At the r2SCAN ΔSCF on r2SCAN+rVV10 geometries level, a C atom (in C6H17HfN2O; bonded to 3 H and C; one of 2 alike) of the adsorbed product of the step O-Hf(NEtMe)3* + H2O → O-Hf(NEtMe)2(OH)* + HNEtMe (earlier: Hf(NEtMe)4 binds at O-H and loses NEtMe as HNEtMe) on hydroxylated (-111) face of monoclinic-phase HfO2 bearing 2.3 terminal and 2.3 bridging OH groups per square nanometer (θ = 0.76 nm⁻²) (remark: not checked against measurements; the product may have lower forms) shows a C 1s core-level shift (CLS) relative to the C atom with 3 H and one C as nearest neighbors in the free Hf(NEtMe)4 molecule of -0.10 eV, an initial-state part of the C 1s shift (relative to C bonded to 3 H and C in gaseous Hf(NEtMe)4) of 0.55 eV and a final-state (screening) part of the C 1s shift (relative to C bonded to 3 H and C in gaseous Hf(NEtMe)4) of -0.65 eV.

At the PBEsol ΔSCF on r2SCAN+rVV10 geometries level, a C atom (in C4H10O3P; bonded to 2 H and 2 C; C-C 1.52 Å) of reacted BuPO3H2 (split into C4H10O3P (on Si) and H (on O)) on amorphous SiO2 after drying, with 1.4 free OH/nm² and exposed, strained Si centers (θ = 0.69 nm⁻²) (remark: not checked against measurements; one small patch, and a learned potential made the glass; the surface is metastable, as it has a lower form; other products may be lower) shows a core-level C 1s binding-energy shift (relative to C bonded to 2 H and 2 C in gaseous BuPO3H2, 1.52 and 1.52 Å from its heavy neighbours) of -0.03 eV.

According to PBEsol ΔSCF on r2SCAN+rVV10 geometries, a C atom (in C5H9N2, which has no bond to the surface; bonded to H and 2 N) of reacted 1,3-dimethylimidazol-2-ylidene (turned into C5H9N2 (with H from the slab, with no bond to the surface)) on OH-covered 4H-SiC (0001) face (one OH per topmost silicon atom) (θ = 1.02 nm⁻²) (remark: not checked against measurements; an idealized termination; other products may be lower) has a core-level C 1s binding-energy shift (relative to C bonded to 2 N in gaseous IMe) of 2.33 eV.

At the PBEsol ΔSCF on r2SCAN geometries level, C on Si's site next to interstitial Ni in diamond cubic Si (Fd-3m) (charge 0, atom: C with 4 Si at 2.00 to 2.02 Å, part of the defect) (remark: such values missed their lab check; one k-point can split like atoms by about 0.3 eV) shows a C 1s BE shift referenced to the carbon-on-silicon defect with charge 0 of -0.13 eV.

According to r2SCAN ΔSCF on r2SCAN+rVV10 geometries, a C atom (bonded to H, N and 2 C; one of 2 alike) of intact adsorbed SiH3(NiPr2) on clean amorphous InGaZnO4 surface (θ = 0.86 nm⁻²) (remark: not checked against measurements; one small patch, and a learned potential made the glass; partly dissociated, with a bond stretched by over 18%; at best metastable, as a reacted form is lower; a bond of the surface opens) has a core-level C 1s binding-energy shift (relative to C bonded to H, N and 2 C in gaseous SiH3(NiPr2)) of 0.65 eV, an initial-state part of the C 1s shift (relative to C bonded to H, N and 2 C in gaseous SiH3(NiPr2)) of 1.67 eV and a final-state (screening) part of the C 1s shift (relative to C bonded to H, N and 2 C in gaseous SiH3(NiPr2)) of -1.02 eV.

At the r2SCAN ΔSCF on HSE06 geometries level, a C atom (bonded to 1 C at 1.47 Å and 3 Si at 1.83 to 1.92 Å; bonded to the added C; 3.4 Å into the 4H-SiC from the interface at the C face (000-1) of 4H-SiC) at interstitial C (charge -1; spin moment 1 μB; 2.2 Å into the 4H-SiC from the interface at the C face (000-1) of 4H-SiC) in a stack of SiO2 on the (0001) and (000-1) surfaces of 4H-SiC (remark: atoms' shifts narrowly missed their lab check; one small model of the interface; the mean of any spin-split line) shows a ΔBE (C 1s, same atom, with defect minus without) of -0.44 eV.

According to RPBE ΔSCF on r2SCAN+rVV10 geometries, a C atom (in C6H5S; bonded to H and 2 C, and to Co of the surface; C-C 1.43 to 1.44 Å, C-surface Co 2.32 Å; one of 2 alike) of reacted PhSH (split into C6H5S (on Co) and H (on Co)) on bare Co(0001) surface (θ = 1.19 nm⁻²) (remark: not checked against measurements; other products may be lower) has a core-level C 1s binding-energy shift (relative to C bonded to H and 2 C in gaseous PhSH, 1.39 and 1.40 Å from its heavy neighbours, after adding the adsorbate-free surface's work function) of -0.76 eV.

At the RPBE ΔSCF on r2SCAN+rVV10 geometries level, a C atom (bonded to 3 H and C; 2.1 Å above the adsorbate-free surface's top heavy atom) of intact adsorbed acetylacetone (enol) on (0001) face of ruthenium with 25% of its hcp hollows filled by oxygen in a 2×2 superstructure (θ = 0.99 nm⁻²) (remark: not checked against measurements) shows a core-level C 1s binding-energy shift (relative to C bonded to 3 H and C in gaseous Hacac, 1.50 Å from its heavy neighbour, after adding the adsorbate-free surface's work function) of -1.13 eV.

According to PBEsol ΔSCF on r2SCAN+rVV10 geometries, a C atom (bonded to 3 F and C; one of 2 alike) of intact adsorbed hexafluoroacetylacetone (enol) on clean, distorted cubic TaN(100) surface (θ = 0.65 nm⁻²) (remark: not checked against measurements; the thin slab distorts; the surface is metastable, as it has a lower form; the slab is probably too thin, so it may be 0.4 eV off) has a core-level C 1s binding-energy shift (relative to C bonded to 3 F and C in gaseous Hhfac, 1.34, 1.34, 1.34 and 1.52 Å from its heavy neighbours, after adding the adsorbate-free surface's work function) of -3.41 eV.

According to RPBE ΔSCF on r2SCAN+rVV10 geometries, a C atom (bonded to 3 H and Si; one of 3 alike) of intact adsorbed SiMe3(OMe) on bare Mo(110) surface (θ = 0.89 nm⁻²) (remark: not checked against measurements; the hole is probably overscreened in this small cell; a charge-transfer final state, so the main line may lie higher) has a core-level C 1s binding-energy shift (relative to C bonded to 3 H and Si in gaseous SiMe3(OMe), after adding the adsorbate-free surface's work function) of 0.05 eV.

At the HSE06 ΔSCF on r2SCAN+rVV10 geometries level, a C atom (in CH3O3S; bonded to 3 H and S) of the adsorbed product of the step OH* + MeSO3H → O3SMe* + H2O on hydroxylated (-111) surface of monoclinic ZrO2 with 4.5 bridging OH groups per nm² (θ = 0.75 nm⁻²) (remark: not checked against measurements; the product may have lower forms) shows a C 1s XPS chemical shift vs. gas-phase CH3SO3H (C bonded to 3 H and S) of -1.03 eV.

At the PBEsol ΔSCF on r2SCAN+rVV10 geometries level, a C atom (in C2H5Zn; bonded to 3 H and C) of the adsorbed product of the step ZnEt2 → ZnEt* + Et* on bare Rh(111) surface (θ = 1.01 nm⁻²) (remark: not checked against measurements; the product may have lower forms) shows a C 1s binding energy shift relative to C bonded to 3 H and C in gas-phase diethylzinc, after adding the work function of the adsorbate-free surface of -1.18 eV.